Simulation summary

With PBE+U, we obtain for MnRbOF3 (Pbam) a lattice constant a of 7.787 Å, a lattice constant b of 12.23 Å and a lattice constant c of 4.080 Å.
Calculations on Ti2HfCN2 (Immm) (at 4 GPa) with DFT-PBE yield a lattice constant a of 3.081 Å, a lattice constant b of 4.410 Å, a lattice constant c of 9.218 Å, a density of 8.333 g/cm³, a mean distance to the nearest neighbour of 2.168 Å and a shortest distance from Ti to its first shell of neighbours of 2.154 Å.
Calculations on MoWTa (Fmm2) (+0.8% biaxial strain in the (001) plane) with DFT (LDA) yield a lattice constant a of 3.188 Å, a lattice constant b of 4.546 Å, a lattice constant c of 13.26 Å, a density of 15.93 g/cm³, a mean distance to the nearest neighbour of 2.697 Å and a shortest distance from W to its first shell of neighbours of 2.673 Å.
In experiments on unstrained Al2O3 (α (corundum), R-3c), the density is 3.96 g/cm³ (ceramic, 99.9% pure). Calculations on Al2O3 (R3m) (-2.4% uniaxial strain along [0001]) with DFT-PBEsol yield a lattice constant a of 3.026 Å, a lattice constant c of 16.87 Å, a density of 3.796 g/cm³, a mean distance to the nearest neighbour of 1.850 Å, a shortest distance from Al to its first shell of neighbours of 1.747 Å and a longest distance from Al to its first shell of neighbours of 1.985 Å.
With DFT-PBEsol, we obtain for Tl2TaNbS5O (Pmmm) (at 1 GPa) a lattice constant a of 4.416 Å, a lattice constant b of 4.822 Å, a lattice constant c of 9.662 Å, a density of 6.933 g/cm³, a mean distance to the nearest neighbour of 2.472 Å and a shortest distance from O to its first shell of neighbours of 2.208 Å.
Calculations on WHfO5 (Pmn21) (at 2.5 GPa) with DFT-PBE yield a lattice constant a of 3.843 Å, a lattice constant b of 3.924 Å, a lattice constant c of 13.28 Å, a density of 7.334 g/cm³, a mean distance to the nearest neighbour of 1.898 Å and a shortest distance from Hf to its first shell of neighbours of 1.975 Å.
With DFT-PBEsol, we obtain for ZnPbO2 (P4/nmm) (+1% biaxial strain in the (001) plane) a lattice constant a of 4.020 Å, a lattice constant c of 8.828 Å, a density of 7.090 g/cm³, a mean distance to the nearest neighbour of 2.176 Å, a shortest distance from Pb to its first shell of neighbours of 2.327 Å and a longest distance from Pb to its first shell of neighbours of 2.327 Å.
Calculations on SnMgO2 (Amm2) with PBE+D3(BJ) yield a lattice constant a of 3.123 Å, a lattice constant b of 3.205 Å, a lattice constant c of 10.86 Å, a density of 5.349 g/cm³ and a mean distance to the nearest neighbour of 2.108 Å.
With DFT-PBEsol, we obtain for a sheet of NaSbSeTe a lattice constant a of 4.227 Å, a lattice constant b of 4.263 Å, a mean distance to the nearest neighbour of 2.748 Å, a height between the outermost atoms of 9.545 Å, a shortest distance from Na to its first shell of neighbours of 3.001 Å and a longest distance from Na to its first shell of neighbours of 3.280 Å.
With DFT-PBEsol, we obtain for lanthanum yttriate (P3m1) a lattice constant a of 3.779 Å, a lattice constant c of 5.912 Å, a density of 6.263 g/cm³ and a mean distance to the nearest neighbour of 2.308 Å.
With DFT-PBEsol, we obtain for Ti3N2O3 (Cmc21) a lattice constant a of 3.736 Å, a lattice constant b of 9.811 Å, a lattice constant c of 9.915 Å, a density of 4.013 g/cm³ and a mean distance to the nearest neighbour of 1.920 Å.
Calculations on ZnRu2Sr6O12 (C2/m) (at 6 GPa) with DFT-PBE yield a lattice constant a of 16.37 Å, a lattice constant b of 5.457 Å, a lattice constant c of 6.877 Å, a density of 5.803 g/cm³, a mean distance to the nearest neighbour of 2.090 Å and a shortest distance from Ru to its first shell of neighbours of 1.882 Å.
With DFT-PBE, we obtain for AuCoZr4 (I422) a lattice constant a of 6.667 Å, a lattice constant c of 5.342 Å, a density of 8.683 g/cm³ and a mean distance to the nearest neighbour of 2.783 Å.
With DFT-PBEsol, we obtain for HfTiMo2 (P2/m) (at 3 GPa) a lattice constant a of 2.859 Å, a lattice constant b of 4.323 Å, a lattice constant c of 5.334 Å, a density of 10.64 g/cm³, a mean distance to the nearest neighbour of 2.676 Å and a shortest distance from Hf to its first shell of neighbours of 2.716 Å.
With DFT-PBE, we obtain for Ni13V2Nb3 (Cmmm) a lattice constant a of 3.622 Å, a lattice constant b of 33.64 Å and a lattice constant c of 3.590 Å.
As measured, CsI (CsCl type, Pm-3m) at ambient pressure has a = 4.571 Å. As measured, CsI (cubic, Pm-3m) at ambient pressure has a density of 4.51 g/cm³ (298 K). With DFT (r2SCAN), we obtain for B2 caesium iodide (at 4.5 GPa) a lattice constant a of 4.298 Å, a density of 5.435 g/cm³, a mean distance to the nearest neighbour of 3.722 Å, a shortest distance from Cs to its first shell of neighbours of 3.722 Å, a longest distance from Cs to its first shell of neighbours of 3.722 Å and a change in volume of -19.17 %.
With DFT-PBEsol, we obtain for Sr2HfSiO6 (P4/mmm) (at 5 GPa) a lattice constant a of 3.940 Å, a lattice constant c of 7.489 Å, a density of 6.826 g/cm³, a mean distance to the nearest neighbour of 2.014 Å and a mean distance from the Si site to its 6 nearest neighbours of 1.875 Å.
Calculations on ordered Hf0.5Ti0.5B (Pmc21) (+2% uniaxial strain along [100]) with DFT-PBEsol yield a lattice constant a of 3.182 Å, a lattice constant b of 4.718 Å, a lattice constant c of 6.256 Å, a density of 8.768 g/cm³, a mean distance to the nearest neighbour of 2.135 Å and a shortest distance from B to its first shell of neighbours of 1.867 Å.
As measured, Ti2MgO4 (spinel, Fd-3m) at ambient pressure has a = 8.474 Å (powder) and a density of 4.05 g/cm³ (pycnometry). With DFT (r2SCAN), we obtain for Ti2MgO4 (Fd-3m) (at 2.5 GPa) a lattice constant a of 8.426 Å, a density of 4.087 g/cm³, a mean distance to the nearest neighbour of 1.968 Å, a shortest distance from Ti to its first shell of neighbours of 2.043 Å, a longest distance from Ti to its first shell of neighbours of 2.043 Å and a change in volume of -1.284 %.
Calculations on ordered WS1.75Se0.25 (Pm) (-0.5% uniaxial strain along [010]) with PBE+D3(BJ) yield a lattice constant a of 5.490 Å, a lattice constant b of 3.152 Å, a lattice constant c of 12.24 Å, a density of 8.146 g/cm³, a mean distance to the nearest neighbour of 2.416 Å and a shortest distance from Se to its first shell of neighbours of 2.524 Å.
With DFT-PBEsol, we obtain for W3ZrHf4C8 (Cm) (-2.4% biaxial strain in the (001) plane) a lattice constant a of 20.33 Å, a lattice constant b of 3.109 Å, a lattice constant c of 5.632 Å, a density of 13.60 g/cm³, a mean distance to the nearest neighbour of 2.186 Å and a shortest distance from W to its first shell of neighbours of 2.113 Å.
Calculations on WMoS2Se2 (Pm) (+1.5% uniaxial strain along [100]) with PBE+D3(BJ) yield a lattice constant a of 5.660 Å, a lattice constant b of 3.210 Å, a lattice constant c of 6.437 Å, a density of 7.446 g/cm³, a mean distance to the nearest neighbour of 2.448 Å and a shortest distance from W to its first shell of neighbours of 2.409 Å.
With DFT-PBE, we obtain for ordered Ta1.5Nb0.5S5 (P4mm) a lattice constant a of 6.507 Å, a lattice constant c of 11.38 Å, a density of 3.296 g/cm³, a mean distance to the nearest neighbour of 2.330 Å, a shortest distance from S to its first shell of neighbours of 2.276 Å and a longest distance from S to its first shell of neighbours of 2.373 Å.
Calculations on In3GaAs4 (Amm2) (at 6 GPa) with DFT-PBE yield a lattice constant a of 4.162 Å, a lattice constant b of 8.344 Å, a lattice constant c of 11.80 Å, a density of 5.787 g/cm³ and a mean distance to the nearest neighbour of 2.510 Å.